Compound & Symmetry & Case & Theory & Remark & Result & observed \\
\hline
RbVCl6 (rubidium vanadium chloride) & C2/c, No. 15 & - & r2SCAN+rVV10 & - & heat of formation -1.6 eV per atom & - \\
Na5C4S2 & Cmcm & - & linear response in PBEsol & - & electron-phonon mass enhancement parameter λ 0.47 & - \\
gallium antimonate (GaSbO4) & I41md, No. 109 & - & r2SCAN, at 300 K with vibrations & - & vibrationally corrected r²SCAN volume at 300 K 10.85 Å^3/atom & - \\
ordered W0.5Mo0.5Te2 & P-6m2, No. 187 & carriers: holes & PBEsol, with HSE06's band energies & - & relative contribution of acoustic modes to the resistivity of holes, to the nearest 5% 0.00 %; hole density-of-states effective mass (HSE06 bands) 0.54 mₑ & - \\
GdCr2SbO6 & Pc & gap: HSE06, wavelength: 589, thickness: 500 & DFT (r2SCAN) & - & calculated Kane energy parameter of the lowest vertical band-to-band transition 0.02 eV & - \\
colquiriite LiCAF & - & temperature: 300 & DFT (r2SCAN) & - & phonon thermal conductivity κ_ph in the direction where it is highest, from the Boltzmann equation with r2SCAN at 300 K 4.88 W m⁻¹ K⁻¹; average lattice thermal conductivity κ_L at 300 K without isotope scattering (Boltzmann transport equation, r2SCAN) 4.65 W m⁻¹ K⁻¹; 4ph scattering rate Γ_4ph normalised by the total rate for heat-carrying modes at 300 K (BTE with r2SCAN force constants) 7.0 %; Λ at κ_cum/κ_L = 0.5 (r2SCAN phonon BTE, 300 K) 21.6 nm; a-axis lattice thermal conductivity at 300 K (r2SCAN, phonon BTE) 4.53 W m⁻¹ K⁻¹; component of the lattice thermal conductivity tensor along b at 300 K (DFT-r2SCAN, BTE) 4.53 W m⁻¹ K⁻¹ & thermal conductivity = 5.5 W/(m K) (single crystal) \\
strontium tungstate (SrWO4) & I41/amd, No. 141 & temperature: 300 & Boltzmann equation in PET-MAD, on a structure that the potential relaxed and DFT didn't & - & average phonon thermal conductivity at 300 K from Boltzmann transport with an ML potential 2.48 W m⁻¹ K⁻¹; highest principal lattice thermal conductivity at 300 K from the Peierls–Boltzmann equation with a machine-learned force field 3.15 W m⁻¹ K⁻¹; smallest eigenvalue of κ_lat (ML potential, phonon BTE, T = 300 K) 2.14 W m⁻¹ K⁻¹; anisotropy factor κ_lat(max)/κ_lat(min) at T = 300 K from the BTE with MLIP force constants 1.47; average lattice thermal conductivity without isotope scattering at 300 K from the Boltzmann transport equation with a machine-learned interatomic potential 2.48 W m⁻¹ K⁻¹; phonon ⟨Γ/ω⟩ at 300 K (MLIP, BTE) 5.08 % & SrWO4 (I41/a): thermal conductivity = 3 W/(m K) (single crystal, 298 K) \\
InTaO3 & R3m & - & r2SCANh & - & calculated bandgap 1.3 eV & - \\
Cs2NaSn3Sb3 & P3m1 & temperature: 300 & r2SCAN+rVV10 & - & lattice contribution to the c-axis thermal conductivity at 300 K from Boltzmann transport theory at the r2SCAN level 0.63 W m⁻¹ K⁻¹ & - \\
indium monotelluride (InTe) & Fm-3m, No. 225 & - & r2SCAN+rVV10 & - & modulus of rigidity 16 GPa; Young's modulus (Y) 42 GPa & - \\
ThAgNTe & P4/nmm, No. 129 & temperature: 600, bands: hse06, carriers: holes, doping: 19 & strained cells' stresses (r2SCAN) & - & AMSET input longitudinal modulus 131 GPa & - \\
molybdenum diselenide (MoSe2) & P63/mmc, No. 194 & - & HSE06+D3 & - & calculated direct band gap 2.01 eV; crystallographic density D_x 7.46 g/cm³; decomposition energy (negative if stable) -240 meV per atom & smallest direct gap = 1.55 eV (single crystal, 300 K, A exciton transition energy, exciton binding not added, piezoreflectance), density = 6.9 g/cm³ (2H) \\
ReRuB2 & P-6m2 & (20-21) surface & DFT (r2SCAN) & - & specific surface energy 3.2 J/m2 & - \\
PbGe4Te5 & R3m, No. 160 & - & r2SCAN+rVV10 & - & volume per atom 28 Å^3/atom & - \\
BaMnFeF7 (barium manganese iron fluoride) & P21/c, No. 14 & (10-2)-oriented surface & r2SCAN+U & - & ionization potential (IP) 6.5 eV & - \\
Ba2Pd & P4/mmm & (100) surface & DFT (PBEsol) & - & vacuum work function 2.5 eV & - \\
Na5RhTi2Se8 (sodium rhodium titanium selenide) & C2/m, No. 12 & - & hybrid DFT (HSE06) & - & calculated bandgap 0.7 eV & - \\
Li3MgPt2H12 (lithium magnesium platinum hydride) & P-4m2, No. 115 & - & DFT (r2SCAN) & - & volume per atom 8 Å^3/atom & - \\
V6Si2O13 & P-1, No. 2 & temperature: 300 & Boltzmann equation in r2SCAN+U & without scattering by spins & orientation-averaged phonon thermal conductivity at T = 300 K from r²SCAN+U Boltzmann transport calculations 15.31 W m⁻¹ K⁻¹; smallest principal value of the r2SCAN+U lattice thermal conductivity tensor at 300 K 9.08 W m⁻¹ K⁻¹; r2SCAN+U anisotropy ratio (max/min) of the lattice thermal conductivity at 300 K 2.1 & - \\
PbSn7O16 (lead tin oxide) & Cmmm, No. 65 & - & hybrid DFT (HSE06) & - & calculated bandgap 2.4 eV & - \\
Cu2LaKB2S6 & P1, No. 1 & - & hybrid DFT (HSE06) & without LO-TO splitting & top zone-centre optical mode 868 cm⁻¹ & - \\
Ga6GeAs4TeSe4 & P1 & - & DFT (r2SCAN) & - & volume per atom 25 Å^3/atom & - \\
cubic nickel oxide & - & temperature: 300, mass of: O, mass: 4.0 & Boltzmann equation in the hybrid HSE06, with O's mass set to 4 & without scattering by spins & average κ_L at 300 K (HSE06 BTE, one element's mass modified) 84.98 W m⁻¹ K⁻¹; largest principal value of the HSE06 BTE lattice thermal conductivity tensor at 300 K after mass substitution on one element 84.98 W m⁻¹ K⁻¹; smallest eigenvalue of κ_lat (HSE06, phonon BTE, T = 300 K, one element's mass altered) 84.98 W m⁻¹ K⁻¹; ratio of maximum to minimum directional lattice thermal conductivity at 300 K from the Boltzmann transport equation with HSE06 and a modified atomic mass for one element 1.00; average κ_L without isotope scattering at 300 K (HSE06 BTE, one element's mass modified) 115.56 W m⁻¹ K⁻¹; a-axis phonon thermal conductivity κ_ph at T = 300 K from HSE06 Boltzmann transport with one element's mass artificially changed 84.98 W m⁻¹ K⁻¹ & - \\
Cs2CdSnTe4 (cesium cadmium tin telluride) & C2/c, No. 15 & - & r2SCAN+rVV10 & - & heat of formation -0.8 eV per atom & - \\
YSiS & P31m, No. 157 & - & DFT (r2SCAN) & - & modulus of rigidity 51 GPa; Young's modulus (Y) 125 GPa & - \\
Lu2GaSi (lutetium gallium silicide) & Amm2, No. 38 & - & DFT (r2SCAN) & - & magnetic moment 0.0 Bohr magnetons per atom & - \\
lead metatantalate (PbTa2O6) & R-3m, No. 166 & (10-11)-oriented surface & DFT (r2SCAN) & - & specific surface energy 1.1 J/m2 & - \\
HfSnS3 & Cmc21 & - & r2SCAN+rVV10 & - & modulus of rigidity 31 GPa; Young's modulus (Y) 75 GPa & - \\
AcSiBO5 & Pc, No. 7 & spin-paired calculation & hybrid DFT (HSE06) & - & calculated bandgap 6.7 eV & - \\
half-Heusler SnPtZr & - & carriers: holes & a thermal average over PBEsol's bands (fitted to HSE06's, with spin-orbit coupling) & - & hole conductivity effective mass (HSE06 bands) 0.804 mₑ & - \\
CuMo2O7 (copper molybdenum oxide) & P2/c, No. 13 & - & HSE06, on the structure from r2SCAN+U & - & electronic contribution to the dielectric constant 3.61 & - \\
Ca3WN3 & Cmcm & - & DFT (r2SCAN) & the magnetic order is undecided & magnetic moment 0.1 Bohr magnetons per atom & - \\